First-principles data

Si-doped monoclinic ZrO2 (P21/c) with 6.25% of cation sites substituted, epitaxially strained to the (001) plane of the polar phase at +1% biaxial strain, in its own lowest-energy orientation, single Zr30Si2O64 SQS
functional: PBEsol
remark: not checked against measurements
orientationally averaged static dielectric constant, clamped cell: 19.4
static permittivity normal to the film at fixed strain, with its long axis in the film's plane and its twofold axis in the film's plane: 21.9
average high-frequency dielectric constant ε∞: 5.17
lowest principal static dielectric constant at constant strain: 16.8
intermediate principal static dielectric constant at constant strain: 19.3
largest principal low-frequency dielectric constant, clamped (fixed strain): 21.9

a-InGaZnO (In:Ga:Zn = 3:2:1), O atom (bonded to 2 In and 1 Zn; 3.55 Å from the defect) at interstitial H (charge -1; as a hydroxyl; nearest metals Ga at 2.4 Å, Zn at 2.6 Å, In at 2.7 Å, Ga at 2.8 Å and In at 2.9 Å)
functional: r2SCAN
remark: not checked against measurements; a learned potential made the glass; it may ionize in a larger cell; metals trap two of the electrons, and in HSE06 such forms are almost never as stable as charge +1; without the cell's charged background, about 0.2 eV higher per unit of positive charge; with the core hole its sign may differ
O 1s binding energy shift in the initial-state approximation, relative to the O mean in the pristine film: 0.14 eV
change in the atom's initial-state O 1s binding energy on introducing the defect: 0.11 eV

a free-standing (101) film of 8 cation layers cut from polar orthorhombic (Pca21) ZrO2, polar axis c, with 1 × (OH⁻ added on the positive face and H⁺ added on the negative face) per 37 Å² cell
functional: one-shot HSE06 on r2SCAN+rVV10 orbitals and geometries
remark: not checked against measurements; sensitive to the arrangement of H
ΔIP vs. bare film (bulk VBM reference, mean of both surfaces): -0.57 eV

CoAl(110) slab with Al/Co termination and an Al(CH3) adsorbate layer, simulation cell of 0.91 nm² in the surface plane
functional: r2SCAN+rVV10//rev-vdW-DF2
remark: not checked against measurements; a forced packing, past saturation; the slab's lower magnetic state isn't used
average formation energy per adsorbate at a coverage of 9.9 nm⁻², relative to bulk Al and gas-phase CH4 and H2: -0.52 eV

low-density a-InGaZnO4 model with ρ = 5.24 g·cm⁻³, O atom (bonded to 4 In; 3.40 Å from the defect) at an O vacancy (charge +2; the missing O was bonded to 1 In, 1 Ga and 1 Zn; nearest metals In at 2.6 Å, Zn at 2.9 Å and Zn at 3.4 Å)
functional: LAK on r2SCAN geometries
remark: such values missed their lab check; a learned potential made the glass; includes a lasting rearrangement of the glass
¹⁷O quadrupole coupling C_Q (eQV_zz/h): -3.44 MHz

bare (0001) surface of α-Al2O3, surface O atom (bonded to 5 Al; 2.2 Å below the adsorbate-free surface's top heavy atom; one of 2 alike) beside reacted InMe3 (split into CH3In (on O) and 2 × CH3 (on Al)), at a coverage of 0.73/nm²
functional: r2SCAN+rVV10
remark: other products may be lower
shortest O-Al bond distance: 1.87 Å
O-Al bond length (max): 2.13 Å

a-InGaZnO (In:Ga:Zn = 2:1:2), O atom (bonded to 2 In and 2 Zn; 3.98 Å from the defect) at an O vacancy (charge +2; the missing O was bonded to 2 Ga and 1 Zn; nearest metals Zn at 2.1 Å, Ga at 2.3 Å, Ga at 2.8 Å, Zn at 3.1 Å and In at 3.1 Å)
functional: LAK on r2SCAN geometries
remark: such values missed their lab check; a learned potential made the glass
¹⁷O quadrupole coupling C_Q (eQV_zz/h): 1.86 MHz

electron-impact fragmentation of Se(OH)2 gas into the positive ion Se(OH)⁺ and the negative ion OH⁻
functional: PBE0-D3(BJ)//ωB97X-D3(BJ)
remark: not checked against measurements
thermochemical threshold at 0 K: 10.32 eV

gaseous Al(OAc)3, name: tris(acetato)aluminium
functional: ωB97M-V//ωB97X-D3(BJ)
remark: not checked against measurements
vertical ionization energy: 11.14 eV
adiabatic ionization energy (rearranged cation): 9.64 eV

the gas-phase reaction SnI4 + H2O → SnI3(OH) + HI
functional: r2SCAN-D4//PBE0-D3(BJ)
remark: not checked against measurements
heat of reaction at 298 K (ΔH, negative if exothermic): 78.5 kJ/mol

isolated system of one neutral tellurium atom and one neutral rhenium atom, spin-polarized (unrestricted), lowest state found
functional: scalar-relativistic MP2
remark: unlike r2SCAN's
excess of α over β electrons at an interatomic distance of 2 Å: 3

amorphous In-Zn oxide (In:Zn = 1:2), In atom (with a share of the trapped electrons; neighbours O at 2.10, 2.30 and 2.33 Å; nearest metal Zn at 2.58 Å; 3.13 Å from the defect) at interstitial H (charge -1; as a hydroxyl; nearest metals Zn at 2.3 Å, Zn at 2.4 Å, Zn at 2.5 Å, In at 2.8 Å and Zn at 3.0 Å)
functional: LAK ΔSCF on r2SCAN geometries
remark: not checked against measurements; a learned potential made the glass; metals trap two of the electrons, and in HSE06 such forms are almost never as stable as charge +1; without the cell's charged background, about 0.2 eV higher per unit of positive charge
In 3d core-level binding energy shift relative to the In average in the defect-free film: 0.02 eV

the reaction Ir(EtCp)(cod)* → Ir(cyclo[C(CHCH3)CHCHCHCH])(cod)* + H* on Ir(111) precovered with 5.0 O per nm², 1.61 nm² cell, cod: 1,5-cyclooctadiene
functional: harmonic transition-state theory on optB88-vdW//rev-vdW-DF2
remark: the same calculation in rev-vdW-DF2 missed its lab check on clean surfaces' barriers; may be too fast, as any rise to the separated fragments isn't counted
log10 kf(200 °C) in s⁻¹: 3.5
log10 kf(300 °C) in s⁻¹: 5.2
log10 kf(400 °C) in s⁻¹: 6.3

c-diindium trioxide, V_In-mediated Mg_In diffusion, path: the lowest for long-range travel, charge -4
functional: r2SCAN
remark: the pair may not be bound; a rival form or path lies close; not checked against measurements
activation energy for migration under hydrostatic strain, volume change -1.5%: 2.043 eV
activation energy for migration under hydrostatic strain, volume change +1.5%: 1.955 eV
diffusion barrier with -2% equibiaxial strain applied in the (001) plane (most favourable orientation): 1.779 eV
diffusion barrier with +2% equibiaxial strain applied in the (001) plane (most favourable orientation): 1.769 eV
migration energy at -1% strain under uniaxial stress along [110], most favorable orientation: 1.960 eV
migration energy at +1% strain under uniaxial stress along [110], most favorable orientation: 1.953 eV

gas-phase ion-pair formation e⁻ + Zr(NH2)3(NMe2) → Zr(NH2)3⁺ + NMe2⁻ + e⁻
functional: PBE0-D3(BJ)//ωB97X-D3(BJ)
remark: not checked against measurements
thermochemical threshold at 0 K: 8.90 eV

gas-phase protolysis Pt(MeCp)(CH3)3 + H2O2 → Pt(MeCp)(CH3)2(OOH) + CH4
functional: PW6B95-D3(BJ)//ωB97X-D3(BJ)
remark: the same calculation in ωB97M-V missed its lab check on activation energies
activation enthalpy at 298 K relative to the separated reactants on the singlet surface: 162.4 kJ/mol